- Ti3Ni4 in R-3, Fe(Ni) center (8-fold site), 1 in 16: GGA-PBEsol density of states within about 0.4 eV of the Fermi level 0.868 states/eV per atom
- CaP2O4H4 in C2/c, V(O)× center (2-fold site), 44-atom cell, from the pure elements: vdW-DF-C09 (remark: doubtful: it includes the strain energy of another functional's geometry) defect formation energy 3.98 eV
- Ga5NP4 in Imm2: HSE06@PBE calculated smallest direct gap 1.106 eV
- TiCuAl4 in I4/mmm, Ge(Al) center, 25% Ge: vdW-DF-cx density of states within about 0.4 eV of the Fermi level 0.508 states/eV per atom